SbTe4 [P4/mcc] / rev-vdW-DF2 / cell volume per atom 33 Å3/atom
Sr₂ZrSnO₆ [I4/m], +0.75% biaxial strain in the (100) plane / PBEsol / cell volume per atom 14 Å3/atom